Calculated properties

r²SCAN run on Mg5TiIr6 [Immm], (001) surface, 13.0 Å film finished: electron work function = 4.2 eV
r²SCAN run on MgYAu₄Zn₂ [R3̄m], (112̄0)-oriented surface, thickness t = 9.0 Å finished: electron work function = 4.3 eV